PBEsol on HSE06 geometries gives substitutional Hg (HgGe) in alpha-germanium (at the measured lattice, charge 0, spin 1, about C3v symmetry, nucleus: Ge with 3 Ge at 2.43 Å and 1 Hg at 2.50 Å, 2.5 Å from the atom with the most spin) (remark: the ground state is unsure; probably depends on the cell's size; sensitive to the k-mesh; rough, as it's sensitive to the k-mesh; the isotropic part lacks core polarization) a ⁷³Ge Fermi contact hyperfine interaction of 2.44 MHz and an anisotropic ⁷³Ge hyperfine coupling constant b (A∥ = a + 2b) of 0.19 MHz.